Calculated properties

Task: estimate the HSE06 ΔSCF on r2SCAN+rVV10 geometries result for a Ru atom (in O4Ru; bonded to 4 O) of reacted RuO4 (inserted into a surface Si-Si bond) on bare Si(100) in the p(2×2) buckled-dimer reconstruction (coverage = 0.85/nm2) (remark: its lab check passed, but had no case like this; its calibration, in a metal, may not carry over; other products may be lower; less sure, as electrons probably drifted into a level that the hole pulls down; about the mean of a spin-split line; less sure for a transition metal in a compound).
Answer: core-level Ru 3d5/2 binding energy (from the vacuum level of the adsorbate-free surface, calibrated to one measured line) 286.15 eV